Computed values

We ran r2SCAN with HSE06 band edges on the V_Sn defect in platinum tin selenide (PtSnSe) (space group Pca21, no. 29) (in the growth limit that most favours this defect) and found that its formation energy (E_F = E_g/2) is 1.69 eV.